First-principles data

Crystal & Symmetry & Theory & Remark & ΔH$_f$ [eV atom⁻¹] \\
\hline
Rb2MnCl5Br & I4mm & DFT-HSE06 & doubtful: it includes the strain energy of another functional's geometry & -1.46 \\
SnCa$_3$S$_4$ & P4/mmm, tetragonal & DFT-PBEsol & - & -1.78 \\
ordered Cd$_{0.5}$Zn$_{0.5}$Se$_{0.75}$Te$_{0.25}$ & C2, monoclinic & PET-MAD-S 1.6 (machine-learned potential) & - & -0.75 \\
KBiF6 & P312 & DFT-HSE06 & - & -2.26 \\
Sn$_2$Pd$_5$La & I4/mmm, tetragonal & PET-OMAD-S (machine-learned potential) & - & -0.56 \\
ordered Ge$_{0.375}$Sn$_{0.625}$ & R3m, rhombohedral & DFT (LDA) & - & 0.08 \\
SnPbSeTe & P2$_1$/m, monoclinic & r²SCAN+rVV10+SOC & - & -0.41 \\
Al$_2$GaLuO$_6$ & R3m, rhombohedral & N12 & doubtful: it includes the strain energy of another functional's geometry & -2.70 \\
NiAgRuTa & Pmmm, orthorhombic & BEEF-vdW & - & 0.01 \\
In$_2$ZnNb & P4/mmm, tetragonal & r²SCAN+SOC & - & 0.02 \\
Rh$_3$V$_2$Nb & P4/mmm, tetragonal & DFT-PBEsol & - & -0.39 \\
CaCdSi & P63/mmc & DFT-PBEsol & - & -0.37 \\
Sn$_3$P$_4$ & P$\bar{4}$3m, cubic & DFT-r2SCAN & - & 0.03 \\
ordered Zr$_{0.25}$Ti$_{0.75}$TaSi & I4mm, tetragonal & DFT-HSE06 & - & -0.62 \\
W$_3$Ta & P2/m, monoclinic & optB88-vdW & - & -0.08 \\
TaHfLuO$_6$ & P4$_2$nm, tetragonal & BLYP & doubtful: it includes the strain energy of another functional's geometry & -3.47 \\
Be2CdZn2Te5 & I-4m2 & DFT-r2SCAN & - & -0.49 \\
ordered KGaSTe$_{0.5}$Se$_{0.5}$ & Pm, monoclinic & PBEsol+D3(BJ) & doubtful: it includes the strain energy of another functional's geometry & -0.72 \\
lithium fluorosulfate & C2/m, monoclinic & MS-B86bl & doubtful: it includes the strain energy of another functional's geometry & -1.69 \\
Mg$_4$KSb$_3$ & P4/mmm, tetragonal & DFT (LDA) & - & -0.48 \\
Hf4CN & I-4m2 & OFR2 & doubtful: it includes the strain energy of another functional's geometry & -1.07 \\
In2Al2NSb3 & P-4m2 & PET-OMAD-S (machine-learned potential) & - & 0.08 \\
Be1 Cd1 Mg1 Se4 Zn1 & I$\bar{4}$, tetragonal & DFT-PBEsol & - & -0.80 \\
Y2ZrAl6 & P6/mmm & PBEsol+SOC & doubtful: it includes the strain energy of another functional's geometry & -0.49 \\
Ga3AlAs3Sb & R3m & DFT-r2SCAN & - & -0.40 \\
Pd4InGa3Sn4 & P-43m & DFT-PBEsol & - & -0.43 \\
HgNaFrS$_2$ & I$\bar{4}$m2, tetragonal & DFT-PBEsol & - & -0.81 \\
In$_2$La$_3$Ge & P$\bar{3}$m1, trigonal & DFT-PBEsol & - & -0.59 \\
Al$_2$HgSe$_4$ & P$\bar{4}$2m, tetragonal & mBEEF & - & -0.77 \\
ordered NaSi$_{0.5}$Ge$_{0.5}$H$_3$ & Pm, monoclinic & DFT-PBEsol & - & -0.07 \\
Hf2TiSiC4 & P3m1 & SevenNet-l3i5 (machine-learned potential) & - & -0.19 \\
Cd$_2$SbI & I$\bar{4}$2d, tetragonal & r²SCAN+SOC & - & -0.38 \\